Computed values

RbKBrI [P4/mmm], (110) surface, 10.6 Å film / PBE / ionization potential (IP): 5.74 eV
(0001) hexagonal NaMo₃Se₃ surface [P6₃/m], 6.7 Å thick / PW91 (remark: doubtful: it includes the strain energy of another functional's geometry) / γ_surf: 0.98 J/m2
rhombohedral Ga₂SeS [R3m], free-standing 2D crystal, 3-layer slab / PBE+D3(BJ) / calculated band gap E_g: 1.37 eV
hexagonal Ge₃Si [P6₃mc] / PBE0@PBE / calculated max. energy gap near E_F: 1.541 eV / calculated E_LUMO − E_HOMO: 1.541 eV
(100) orthorhombic CaSb₂ surface [Cmcm], 6.8 Å thick / PBEsol / γ_surf: 0.79 J/m2
trigonal TiSiC₂ [P3m1], neutral C monovacancy (site 8 of 8), cell size N_atoms = 48 / PBE / average outward movement of the atoms coordinating the defect site: -0.030 Å / maximum change in position of a host atom: 0.103 Å
monoclinic RhCo [C2/m] / LDA / magnetization M: 0.96 μB/atom
rhombohedral Cd₃HgZn₄Se₈ [R3m] / HSE06 (remark: doubtful: it includes the strain energy of another functional's geometry) / energy relative to the composition-weighted average of CdZnSe₂ and HgZnSe₂ in their R3m forms: 0.033 meV/atom
InGa2Al3P6 [Cm] / HSE06@PBE / calculated band gap E_g: 2.24 eV
GaBSb2 [P-4m2], neutral Sb interstitial, 32-atom cell, from the pure elements / BLYP (remark: doubtful: it includes the strain energy of another functional's geometry) / E_f: 4.52 eV
InCl, (001) film, about 9 Å thick, with Li for the outermost In / LDA / calculated smallest valence-to-conduction band gap at the same k-point: 2.562 eV
monoclinic GdYBr₆ [C2] / PBE+D3(BJ) / mean atomic volume: 34.8 Å3/atom